Relaxed structures from a DFT study of Zr at the coincidence interface of Ru(0001) with Al-terminated α-Al2O3(0001)

They can include metastable forms and reference structures, such as a clean host or a free molecule. Learned potentials proposed many of the starting structures, and made any amorphous part.

A periodic cell (Al32O48Ru83Zr), relaxed in r2SCAN with the first 28 atoms held:
164
Lattice="8.113 4.684 0 -8.113 4.684 0 0 0 24.559" pbc="T T T"
O 1.325 0.843 20.121
O 0.068 3.117 20.121
O 2.665 3.068 20.121
O -2.732 3.185 20.121
O 5.381 3.185 20.121
O -1.391 5.41 20.121
O 6.722 5.41 20.121
O -3.988 5.459 20.121
O 1.325 5.527 20.121
O 4.125 5.459 20.121
O 0.068 7.801 20.121
O 2.665 7.752 20.121
Al -1.352 2.343 20.735
Al -5.408 4.685 20.735
Al 2.705 4.685 20.735
Al -1.352 7.027 20.735
Ru 0.008 1.559 23.191
Ru 2.704 1.57 23.191
Ru -4.048 3.901 23.191
Ru -1.353 3.912 23.191
Ru 1.346 3.899 23.191
Ru 4.064 3.901 23.191
Ru 6.76 3.912 23.191
Ru -2.71 6.241 23.191
Ru 0.008 6.243 23.191
Ru 5.403 6.241 23.191
Ru 2.704 6.254 23.191
Ru 1.346 8.583 23.191
Ru 0 0 0.69
Ru -4.056 2.344 0.69
Ru -1.353 2.343 0.659
Ru 1.352 2.346 0.692
Ru 4.057 2.343 0.691
Ru -5.409 4.684 0.66
Ru -2.706 4.686 0.695
Ru 0.003 4.684 0.69
Ru 2.702 4.683 0.656
Ru 5.409 4.685 0.696
Ru -1.353 7.028 0.658
Ru 1.353 7.027 0.696
Ru -0.002 1.562 2.802
Ru 2.703 1.564 2.803
Ru -4.059 3.903 2.806
Ru -1.355 3.902 2.801
Ru 1.349 3.902 2.821
Ru 4.053 3.901 2.803
Ru 6.759 3.905 2.806
Ru -2.71 6.247 2.806
Ru -0.001 6.247 2.801
Ru 2.701 6.247 2.802
Ru 5.406 6.246 2.806
Ru 1.349 8.586 2.807
Ru -4.059 2.343 4.938
Ru -1.353 2.345 4.946
Ru 1.349 2.344 4.945
Ru -5.411 4.683 4.938
Ru -2.709 4.686 4.94
Ru -0.003 4.684 4.936
Ru 2.701 4.685 4.939
Ru 5.408 4.686 4.944
Ru 8.11 4.684 4.938
Ru -1.356 7.028 4.934
Ru 4.054 2.343 4.95
Ru 1.349 7.025 4.953
Ru -2.706 1.565 7.077
Ru -0.014 1.56 7.063
Ru -4.058 3.904 7.068
Ru -1.359 3.9 7.06
Ru 1.34 3.909 7.093
Ru 4.058 3.896 7.06
Ru -5.402 6.245 7.059
Ru -2.707 6.245 7.087
Ru -0.002 6.25 7.059
Ru 2.697 6.255 7.064
Ru -1.355 8.584 7.068
Ru 1.347 8.585 7.077
Ru -4.049 2.349 9.204
Ru 4.044 2.349 9.225
Ru -1.35 2.364 9.217
Ru 1.354 2.353 9.165
Ru -5.411 4.677 9.184
Ru -2.706 4.679 9.205
Ru -0.008 4.688 9.196
Ru 2.695 4.676 9.167
Ru 5.413 4.688 9.183
Ru -1.349 7.029 9.206
Ru 1.333 7.012 9.216
Ru -0.004 9.357 9.203
Ru -0.016 1.584 11.223
Ru -6.702 3.87 11.245
Ru 4.094 3.962 11.247
Ru -5.445 6.189 11.243
Ru -2.651 6.21 11.244
Ru 2.67 6.249 11.225
Ru 5.462 6.202 11.246
Ru -1.401 3.9 11.289
Ru 6.69 3.885 11.254
Ru -4.067 3.972 11.253
Ru -0.015 6.287 11.288
Zr 1.339 3.899 11.575
Al 0 0.006 13.197
Al 4.059 2.343 13.189
Al 4.056 7.02 13.196
O 2.592 1.546 13.621
O 0.049 1.675 13.616
O -1.42 3.888 13.569
O 6.642 3.898 13.614
O -4.034 4.011 13.598
O 4.092 4.008 13.633
O 5.476 6.145 13.613
O -2.631 6.159 13.606
O 2.593 6.212 13.613
O 0.023 6.316 13.569
O 1.436 8.513 13.598
O 1.391 3.853 13.662
Al -0.036 4.708 14.332
Al -1.37 2.33 14.53
Al -1.358 7.053 14.528
Al -5.408 4.685 14.573
Al 2.737 4.691 14.592
Al 1.387 2.315 14.839
Al -2.746 4.661 14.774
Al 5.413 4.685 14.846
Al 1.347 7.071 14.776
O 1.302 5.398 15.646
O -1.265 5.466 15.631
O -0.057 3.198 15.655
O -1.337 0.914 15.769
O -2.617 3.063 15.752
O -5.416 3.218 15.751
O 2.711 3.237 15.789
O -6.672 5.415 15.767
O -4.137 5.411 15.753
O 3.945 5.412 15.788
O -2.595 7.731 15.772
O -0.101 7.761 15.755
Al 0.01 0.017 16.697
Al -4.04 7.001 16.698
Al 4.035 7.034 16.695
Al 0.002 4.688 16.849
Al -1.405 2.32 17.198
Al 2.762 4.647 17.233
Al -5.41 4.684 17.193
Al -1.347 7.092 17.203
O 0.023 1.486 17.93
O -2.779 6.263 17.928
O 2.761 6.306 17.935
O 2.801 1.634 17.955
O -4.04 3.787 17.952
O 4.114 3.769 17.969
O -1.267 3.959 17.957
O 1.263 3.954 17.964
O 6.852 4.014 17.96
O 0.001 6.148 17.957
O 5.272 6.274 17.96
O 1.24 8.631 17.953
Al 1.355 2.337 19.037
Al -2.708 4.684 19.034
Al 1.354 7.033 19.036
Al 5.411 4.686 19.051
Al 0.002 0.003 19.287
Al -4.058 2.343 19.287
Al 0 4.685 19.344
Al -4.054 7.024 19.29

A periodic cell (Al32O48Ru83Zr), relaxed in r2SCAN with the first 28 atoms held:
164
Lattice="8.113 4.684 0 -8.113 4.684 0 0 0 24.559" pbc="T T T"
O 1.325 0.843 20.121
O 0.068 3.117 20.121
O 2.665 3.068 20.121
O -2.732 3.185 20.121
O 5.381 3.185 20.121
O -1.391 5.41 20.121
O 6.722 5.41 20.121
O -3.988 5.459 20.121
O 1.325 5.527 20.121
O 4.125 5.459 20.121
O 0.068 7.801 20.121
O 2.665 7.752 20.121
Al -1.352 2.343 20.735
Al -5.408 4.685 20.735
Al 2.705 4.685 20.735
Al -1.352 7.027 20.735
Ru 0.008 1.559 23.191
Ru 2.704 1.57 23.191
Ru -4.048 3.901 23.191
Ru -1.353 3.912 23.191
Ru 1.346 3.899 23.191
Ru 4.064 3.901 23.191
Ru 6.76 3.912 23.191
Ru -2.71 6.241 23.191
Ru 0.008 6.243 23.191
Ru 5.403 6.241 23.191
Ru 2.704 6.254 23.191
Ru 1.346 8.583 23.191
Ru 0.001 0.001 0.7
Ru -4.054 2.342 0.689
Ru -1.351 2.342 0.659
Ru 1.353 2.342 0.695
Ru 4.056 2.343 0.689
Ru -5.409 4.686 0.659
Ru -2.704 4.685 0.7
Ru 0.001 4.687 0.689
Ru 2.705 4.685 0.665
Ru 5.41 4.686 0.695
Ru -1.351 7.027 0.659
Ru 1.352 7.027 0.694
Ru 0 1.562 2.818
Ru 2.703 1.563 2.817
Ru -4.056 3.901 2.81
Ru -1.352 3.906 2.81
Ru 1.349 3.904 2.81
Ru 4.056 3.901 2.809
Ru 6.759 3.905 2.818
Ru -2.707 6.245 2.81
Ru 0.001 6.247 2.817
Ru 2.705 6.247 2.809
Ru 5.408 6.244 2.817
Ru 1.351 8.587 2.818
Ru -1.362 2.347 4.938
Ru 1.36 2.347 4.943
Ru 4.055 2.342 4.945
Ru -5.402 4.69 4.938
Ru -0.001 4.684 4.946
Ru 2.703 4.684 4.947
Ru 5.398 4.69 4.943
Ru -1.353 7.016 4.938
Ru 1.351 7.016 4.943
Ru 4.055 7.026 4.946
Ru -2.705 4.684 4.953
Ru 8.111 4.684 4.975
Ru -2.699 1.559 7.095
Ru -0.001 1.591 7.054
Ru 2.698 1.559 7.095
Ru -6.737 3.889 7.054
Ru -4.056 3.896 7.087
Ru -1.348 3.909 7.087
Ru 1.346 3.908 7.088
Ru 4.054 3.896 7.088
Ru 6.734 3.889 7.053
Ru -2.713 6.248 7.087
Ru 2.71 6.248 7.087
Ru 0 6.253 7.095
Ru -4.053 2.34 9.245
Ru 4.052 2.341 9.245
Ru -1.381 2.381 9.235
Ru 1.38 2.381 9.233
Ru -5.361 4.69 9.234
Ru -2.705 4.685 9.23
Ru 0 4.689 9.245
Ru 2.704 4.684 9.233
Ru 5.361 4.691 9.233
Ru -1.371 6.982 9.234
Ru 1.371 6.984 9.234
Zr -0.001 0 9.327
Ru 2.629 1.523 11.287
Ru -1.407 3.893 11.287
Ru 1.403 3.888 11.287
Ru -4.038 3.957 11.287
Ru 4.046 3.957 11.288
Ru -2.668 6.205 11.287
Ru 2.664 6.21 11.288
Ru 5.481 6.201 11.287
Ru 0.005 6.332 11.287
Ru 0.003 1.724 11.356
Ru 6.619 3.826 11.356
Ru 1.491 8.505 11.356
Al 0 0.001 13.23
Al -4.052 2.341 13.289
Al 4.053 2.34 13.29
Al 0 4.689 13.289
O 2.574 1.524 13.592
O 0.035 1.677 13.619
O 1.443 3.813 13.6
O -1.476 3.869 13.599
O 6.644 3.877 13.62
O -4.025 4.029 13.599
O 4.091 4.029 13.6
O -2.611 6.156 13.599
O 2.58 6.213 13.6
O 5.507 6.152 13.592
O 0.032 6.378 13.591
O 1.434 8.501 13.619
Al -1.351 2.341 14.586
Al -5.41 4.685 14.586
Al 2.705 4.685 14.581
Al -1.351 7.029 14.586
Al -2.704 4.685 14.845
Al 1.35 2.34 14.851
Al 5.412 4.684 14.851
Al 1.351 7.03 14.851
O -2.629 3.066 15.748
O -4.144 5.429 15.748
O -1.339 5.559 15.748
O -1.345 0.882 15.763
O -0.089 3.086 15.754
O -5.396 3.22 15.754
O 2.716 3.219 15.75
O -6.676 5.41 15.763
O 1.429 5.407 15.75
O 3.968 5.428 15.75
O -2.627 7.749 15.754
O -0.09 7.763 15.763
Al 0 0.001 16.702
Al -4.056 2.344 16.704
Al 4.058 2.342 16.704
Al 0 4.684 16.704
Al -1.352 2.34 17.196
Al -5.411 4.686 17.196
Al 2.705 4.685 17.195
Al -1.349 7.028 17.196
O 0.023 1.452 17.956
O 2.791 1.637 17.956
O -4.035 3.795 17.954
O 4.079 3.795 17.954
O 1.247 3.94 17.954
O -1.268 3.977 17.954
O 6.845 3.979 17.956
O 0.022 6.134 17.956
O -2.809 6.282 17.954
O 2.789 6.32 17.954
O 5.301 6.284 17.956
O 1.246 8.624 17.956
Al 1.352 2.343 19.023
Al -2.704 4.685 19.022
Al 5.409 4.685 19.023
Al 1.353 7.027 19.023
Al 0.001 0.001 19.279
Al -4.056 2.343 19.279
Al 4.057 2.343 19.279
Al 0.001 4.685 19.28

A periodic cell (Al32O48Ru83Zr), relaxed in r2SCAN with the first 28 atoms held:
164
Lattice="8.113 4.684 0 -8.113 4.684 0 0 0 24.559" pbc="T T T"
O 1.325 0.843 20.121
O 0.068 3.117 20.121
O 2.665 3.068 20.121
O -2.732 3.185 20.121
O 5.381 3.185 20.121
O -1.391 5.41 20.121
O 6.722 5.41 20.121
O -3.988 5.459 20.121
O 1.325 5.527 20.121
O 4.125 5.459 20.121
O 0.068 7.801 20.121
O 2.665 7.752 20.121
Al -1.352 2.343 20.735
Al -5.408 4.685 20.735
Al 2.705 4.685 20.735
Al -1.352 7.027 20.735
Ru 0.008 1.559 23.191
Ru 2.704 1.57 23.191
Ru -4.048 3.901 23.191
Ru -1.353 3.912 23.191
Ru 1.346 3.899 23.191
Ru 4.064 3.901 23.191
Ru 6.76 3.912 23.191
Ru -2.71 6.241 23.191
Ru 0.008 6.243 23.191
Ru 5.403 6.241 23.191
Ru 2.704 6.254 23.191
Ru 1.346 8.583 23.191
Ru 0.002 0.001 0.689
Ru -4.055 2.343 0.693
Ru -1.351 2.344 0.659
Ru 1.353 2.343 0.704
Ru 4.057 2.344 0.689
Ru -5.408 4.685 0.658
Ru -2.702 4.684 0.695
Ru 0.001 4.684 0.688
Ru 2.705 4.684 0.659
Ru 5.409 4.684 0.694
Ru -1.352 7.027 0.664
Ru 1.353 7.028 0.695
Ru 0 1.56 2.816
Ru 2.704 1.562 2.816
Ru -6.763 3.904 2.816
Ru -4.055 3.902 2.809
Ru -1.351 3.905 2.816
Ru 1.351 3.904 2.816
Ru 4.056 3.902 2.815
Ru 6.759 3.905 2.808
Ru -2.705 6.244 2.808
Ru 0.001 6.246 2.808
Ru 2.704 6.249 2.809
Ru 5.405 6.244 2.808
Ru -1.363 2.349 4.935
Ru 4.065 2.349 4.936
Ru -5.411 4.673 4.936
Ru -0.011 4.689 4.936
Ru 2.715 4.689 4.936
Ru -1.353 7.026 4.947
Ru 4.056 7.025 4.947
Ru 0 9.355 4.936
Ru 1.351 2.342 4.976
Ru -2.705 4.684 4.951
Ru 5.408 4.684 4.951
Ru 1.351 7.026 4.951
Ru -0.033 1.54 7.044
Ru 1.349 3.941 7.045
Ru -5.375 6.229 7.045
Ru -6.764 3.914 7.095
Ru -4.052 3.902 7.086
Ru -1.341 3.902 7.095
Ru 4.05 3.895 7.096
Ru 6.758 3.905 7.087
Ru -2.705 6.243 7.087
Ru 0.001 6.246 7.087
Ru 5.405 6.241 7.086
Ru 2.701 6.25 7.085
Ru -1.402 2.352 9.231
Ru -5.392 4.638 9.232
Ru -2.703 4.684 9.227
Ru 2.736 4.722 9.231
Ru 5.408 4.684 9.227
Ru -1.353 7.027 9.24
Ru 1.352 7.027 9.227
Ru -4.057 2.342 9.25
Zr 1.351 2.341 9.265
Ru -0.032 4.721 9.252
Ru -4.009 7.036 9.252
Ru -0.016 9.321 9.252
Ru -0.049 1.582 11.337
Ru -6.706 3.884 11.283
Ru -1.396 3.868 11.284
Ru 1.395 3.936 11.337
Ru 6.693 3.875 11.291
Ru -4.04 3.965 11.287
Ru 4.048 3.96 11.283
Ru -5.402 6.193 11.337
Ru -2.646 6.201 11.29
Ru 2.644 6.23 11.287
Ru 5.453 6.202 11.287
Ru 0.011 6.318 11.289
Al -0.001 0.002 13.307
Al -4.056 2.343 13.288
Al 0.003 4.686 13.307
Al -4.056 7.025 13.307
O 2.575 1.536 13.627
O 0.044 1.687 13.627
O 1.44 3.804 13.627
O -1.478 3.867 13.595
O 6.632 3.868 13.597
O -4.023 4.031 13.602
O 4.088 4.032 13.595
O -2.608 6.152 13.598
O 2.579 6.211 13.602
O 5.503 6.155 13.602
O 0.034 6.376 13.598
O 1.449 8.497 13.595
Al -1.351 2.342 14.586
Al -5.408 4.685 14.586
Al 2.704 4.684 14.586
Al -1.352 7.027 14.582
Al -2.705 4.683 14.847
Al 5.408 4.686 14.847
Al 1.355 7.027 14.847
Al 1.353 2.343 14.861
O -1.338 5.561 15.749
O -2.628 7.748 15.749
O -0.088 7.771 15.749
O -1.342 0.875 15.755
O -2.626 3.066 15.753
O -0.093 3.085 15.764
O -5.397 3.219 15.753
O 2.718 3.223 15.764
O -6.68 5.404 15.764
O -4.142 5.427 15.755
O 1.429 5.41 15.755
O 3.969 5.427 15.753
Al -0.001 0 16.707
Al -4.056 2.343 16.704
Al 0.001 4.686 16.707
Al -4.055 7.026 16.707
Al -1.35 2.345 17.196
Al -5.41 4.685 17.197
Al 2.706 4.683 17.197
Al -1.352 7.027 17.195
O 0.022 1.451 17.957
O 2.79 1.636 17.957
O -4.035 3.794 17.955
O 4.081 3.794 17.957
O 1.246 3.941 17.957
O -1.268 3.979 17.957
O 6.846 3.977 17.954
O 0.022 6.137 17.954
O -2.809 6.282 17.954
O 2.79 6.319 17.955
O 5.304 6.283 17.955
O 1.246 8.623 17.957
Al 1.353 2.343 19.024
Al -2.704 4.685 19.024
Al 5.409 4.685 19.024
Al 1.353 7.027 19.024
Al 0.001 0.001 19.281
Al -4.056 2.343 19.279
Al 4.057 2.343 19.281
Al 0.001 4.685 19.281

A periodic cell (Al32O48Ru83Zr), relaxed in r2SCAN with the first 28 atoms held:
164
Lattice="8.113 4.684 0 -8.113 4.684 0 0 0 24.559" pbc="T T T"
O 1.325 0.843 20.121
O 0.068 3.117 20.121
O 2.665 3.068 20.121
O -2.732 3.185 20.121
O 5.381 3.185 20.121
O -1.391 5.41 20.121
O 6.722 5.41 20.121
O -3.988 5.459 20.121
O 1.325 5.527 20.121
O 4.125 5.459 20.121
O 0.068 7.801 20.121
O 2.665 7.752 20.121
Al -1.352 2.343 20.735
Al -5.408 4.685 20.735
Al 2.705 4.685 20.735
Al -1.352 7.027 20.735
Ru 0.008 1.559 23.191
Ru 2.704 1.57 23.191
Ru -4.048 3.901 23.191
Ru -1.353 3.912 23.191
Ru 1.346 3.899 23.191
Ru 4.064 3.901 23.191
Ru 6.76 3.912 23.191
Ru -2.71 6.241 23.191
Ru 0.008 6.243 23.191
Ru 5.403 6.241 23.191
Ru 2.704 6.254 23.191
Ru 1.346 8.583 23.191
Ru 0 0.001 0.688
Ru -4.055 2.344 0.689
Ru -1.352 2.343 0.666
Ru 1.353 2.344 0.694
Ru 4.057 2.343 0.692
Ru -5.407 4.684 0.659
Ru -2.704 4.684 0.693
Ru 0.002 4.684 0.689
Ru 2.704 4.684 0.659
Ru 5.41 4.685 0.694
Ru -1.352 7.028 0.659
Ru 1.353 7.027 0.698
Ru 0.001 1.561 2.815
Ru 2.705 1.562 2.808
Ru -4.055 3.902 2.815
Ru -1.353 3.905 2.815
Ru 1.349 3.903 2.815
Ru 4.055 3.902 2.808
Ru 6.761 3.907 2.815
Ru -2.706 6.247 2.808
Ru 0 6.247 2.808
Ru 2.702 6.246 2.808
Ru 5.406 6.245 2.815
Ru 1.352 8.586 2.808
Ru -4.068 2.348 4.935
Ru 1.361 2.349 4.94
Ru 4.055 2.342 4.946
Ru -5.409 4.684 4.945
Ru -2.716 4.689 4.94
Ru 0.009 4.689 4.935
Ru 2.703 4.685 4.944
Ru 5.408 4.672 4.94
Ru -1.353 7.027 4.945
Ru -0.002 9.357 4.935
Ru -1.354 2.342 4.97
Ru 1.351 7.026 4.952
Ru 0.031 1.54 7.044
Ru -1.351 3.942 7.044
Ru 5.373 6.229 7.043
Ru -6.76 3.905 7.086
Ru -4.049 3.896 7.093
Ru 1.341 3.902 7.094
Ru 4.05 3.903 7.085
Ru 6.765 3.915 7.093
Ru -5.407 6.241 7.084
Ru -0.004 6.247 7.085
Ru 2.703 6.243 7.086
Ru -2.703 6.251 7.085
Ru 4.055 2.343 9.249
Ru 1.401 2.351 9.229
Ru 5.391 4.637 9.229
Ru -5.408 4.684 9.227
Ru -2.737 4.723 9.229
Ru 2.703 4.685 9.228
Ru -1.352 7.028 9.227
Ru 1.352 7.026 9.238
Zr -1.354 2.342 9.266
Ru 0.031 4.722 9.251
Ru 4.007 7.036 9.251
Ru 0.016 9.323 9.251
Ru 0.059 1.58 11.335
Ru -6.697 3.87 11.288
Ru -1.397 3.947 11.336
Ru 1.392 3.861 11.283
Ru 6.704 3.892 11.283
Ru -4.038 3.961 11.283
Ru 4.047 3.965 11.286
Ru -5.456 6.208 11.286
Ru -2.647 6.224 11.285
Ru 2.641 6.208 11.29
Ru 5.393 6.185 11.335
Ru -0.002 6.319 11.289
Al 0.002 0.002 13.308
Al -4.056 2.341 13.307
Al 4.057 2.343 13.286
Al -0.001 4.686 13.308
O 2.579 1.529 13.603
O 0.028 1.689 13.625
O 1.447 3.811 13.594
O -1.475 3.865 13.625
O 6.633 3.869 13.593
O -4.022 4.033 13.594
O 4.091 4.03 13.604
O -2.612 6.154 13.604
O 2.576 6.209 13.598
O 5.505 6.159 13.625
O 0.033 6.376 13.598
O 1.449 8.495 13.598
Al -1.352 2.343 14.6
Al -5.406 4.686 14.582
Al 2.705 4.683 14.582
Al -1.354 7.028 14.582
Al 1.353 7.027 14.846
Al 1.352 2.341 14.851
Al -2.702 4.685 14.851
Al 5.408 4.687 14.851
O -5.394 3.217 15.748
O 1.427 5.406 15.748
O -0.088 7.773 15.748
O -1.342 0.875 15.765
O -2.627 3.068 15.765
O -0.086 3.085 15.765
O 2.715 3.22 15.753
O -6.681 5.405 15.755
O -4.145 5.426 15.753
O 3.965 5.427 15.756
O -1.339 5.565 15.756
O -2.625 7.75 15.753
Al 0.001 0 16.707
Al -4.056 2.343 16.707
Al 4.057 2.343 16.704
Al 0.001 4.685 16.707
Al -1.352 2.343 17.203
Al -5.408 4.686 17.195
Al 2.706 4.684 17.195
Al -1.352 7.026 17.195
O 0.023 1.451 17.958
O 2.79 1.637 17.954
O -4.036 3.794 17.956
O 4.079 3.794 17.955
O 1.248 3.942 17.956
O -1.267 3.979 17.958
O 6.847 3.976 17.956
O 0.023 6.137 17.954
O -2.811 6.282 17.954
O 2.788 6.32 17.954
O 5.302 6.282 17.958
O 1.247 8.623 17.954
Al 1.353 2.343 19.024
Al -2.704 4.685 19.024
Al 5.409 4.684 19.024
Al 1.353 7.027 19.023
Al 0.001 0.001 19.281
Al -4.056 2.343 19.281
Al 4.057 2.343 19.279
Al 0.001 4.685 19.281

A slab (Al32O48Ru83Zr), relaxed in r2SCAN with the first 28 atoms held:
164
Lattice="8.113 4.684 0 -8.113 4.684 0 0 0 35.43" pbc="T T F"
O 1.324 0.843 13.208
O 0.068 3.117 13.208
O 2.665 3.068 13.208
O -2.732 3.185 13.208
O 5.381 3.185 13.208
O -1.392 5.41 13.208
O 6.721 5.41 13.208
O -3.989 5.459 13.208
O 1.324 5.527 13.208
O 4.124 5.459 13.208
O 0.068 7.801 13.208
O 2.665 7.752 13.208
Al -1.352 2.343 13.822
Al -5.409 4.685 13.822
Al 2.704 4.685 13.822
Al -1.352 7.027 13.822
Ru 0.008 1.559 16.278
Ru 2.703 1.57 16.278
Ru -4.049 3.901 16.278
Ru -1.353 3.912 16.278
Ru 1.346 3.899 16.278
Ru 4.064 3.901 16.278
Ru 6.76 3.912 16.278
Ru -2.711 6.241 16.278
Ru 0.008 6.243 16.278
Ru 5.402 6.241 16.278
Ru 2.703 6.254 16.278
Ru 1.346 8.583 16.278
Al 0 0.001 6.5
Al -4.056 2.343 6.5
Al 4.056 2.343 6.5
Al 0 4.685 6.501
O 2.595 1.543 6.691
O 0.039 1.667 6.691
O 1.423 3.818 6.691
O -1.462 3.885 6.691
O 6.651 3.885 6.691
O -4.018 4.009 6.691
O 4.095 4.009 6.691
O -2.633 6.16 6.691
O 2.595 6.227 6.691
O 5.48 6.16 6.691
O 0.039 6.351 6.691
O 1.423 8.502 6.691
Al -1.352 2.343 7.595
Al -5.409 4.685 7.595
Al 2.704 4.685 7.595
Al -1.352 7.027 7.595
Al 1.352 2.343 7.853
Al -2.704 4.685 7.853
Al 5.409 4.685 7.853
Al 1.352 7.027 7.853
O -1.35 0.883 8.859
O -2.617 3.071 8.859
O -0.089 3.074 8.859
O -5.407 3.225 8.859
O 2.706 3.225 8.859
O -6.673 5.413 8.859
O -4.145 5.416 8.859
O 1.44 5.413 8.859
O 3.968 5.416 8.859
O -1.35 5.567 8.859
O -2.617 7.755 8.859
O -0.089 7.758 8.859
Al 0 0.001 9.742
Al -4.056 2.343 9.742
Al 4.057 2.343 9.742
Al 0 4.685 9.742
Al -1.352 2.343 10.195
Al -5.409 4.685 10.195
Al 2.704 4.685 10.195
Al -1.352 7.027 10.195
O 0.01 1.455 11.059
O 2.792 1.625 11.059
O -4.046 3.797 11.059
O 4.067 3.797 11.059
O 1.254 3.949 11.059
O -1.264 3.967 11.059
O 6.849 3.967 11.059
O 0.01 6.139 11.059
O -2.802 6.291 11.059
O 2.792 6.309 11.059
O 5.311 6.291 11.059
O 1.254 8.633 11.059
Al 1.352 2.343 12.045
Al -2.704 4.685 12.045
Al 5.409 4.685 12.045
Al 1.352 7.027 12.044
Al 0 0.001 12.316
Al -4.056 2.343 12.316
Al 4.057 2.343 12.316
Al 0 4.685 12.316
Ru -0.001 0 18.331
Ru -4.057 2.343 18.331
Ru -1.353 2.343 18.306
Ru 1.352 2.346 18.331
Ru 4.056 2.343 18.332
Ru -5.409 4.684 18.306
Ru -2.705 4.685 18.334
Ru 0.002 4.683 18.328
Ru 2.701 4.683 18.303
Ru 5.409 4.685 18.334
Ru -1.353 7.027 18.306
Ru 1.352 7.027 18.336
Ru -2.706 1.562 20.46
Ru -0.003 1.563 20.458
Ru 2.702 1.563 20.459
Ru -4.059 3.903 20.46
Ru -1.353 3.902 20.458
Ru 1.348 3.903 20.481
Ru 4.053 3.902 20.459
Ru 6.758 3.904 20.46
Ru -2.709 6.246 20.461
Ru -0.001 6.245 20.459
Ru 2.7 6.245 20.459
Ru 1.349 8.585 20.461
Ru -1.354 2.343 22.61
Ru 1.349 2.343 22.604
Ru 4.052 2.343 22.614
Ru -5.411 4.684 22.596
Ru -2.709 4.684 22.6
Ru -0.003 4.684 22.603
Ru 2.7 4.684 22.599
Ru 5.406 4.684 22.6
Ru 8.108 4.684 22.599
Ru -1.355 7.027 22.596
Ru 1.349 7.025 22.614
Ru 4.053 7.027 22.599
Ru -2.705 1.564 24.741
Ru -0.005 1.564 24.732
Ru 2.7 1.564 24.732
Ru -4.061 3.904 24.733
Ru -1.355 3.902 24.732
Ru 4.05 3.903 24.733
Ru 6.757 3.903 24.733
Ru -2.711 6.247 24.742
Ru -0.002 6.245 24.732
Ru 2.698 6.244 24.733
Ru 1.348 8.585 24.742
Ru 1.348 3.904 24.77
Ru -4.051 2.347 26.86
Ru -1.342 2.351 26.883
Ru 1.35 2.353 26.885
Ru 4.041 2.351 26.885
Ru -5.412 4.678 26.859
Ru -2.713 4.691 26.86
Ru 0.005 4.682 26.884
Ru 2.694 4.681 26.882
Ru 5.413 4.692 26.861
Ru -1.362 7.031 26.859
Ru 1.35 7.013 26.885
Ru -0.002 9.362 26.86
Ru -0.04 1.509 28.927
Ru -2.707 1.563 28.92
Ru -6.763 3.906 28.918
Ru -4.06 3.905 28.924
Ru -1.42 3.9 28.927
Ru 4.118 3.901 28.926
Ru 6.757 3.905 28.924
Ru -5.375 6.196 28.926
Ru -2.706 6.247 28.918
Ru -0.028 6.305 28.926
Ru 2.73 6.305 28.926
Zr 1.347 3.904 29.331
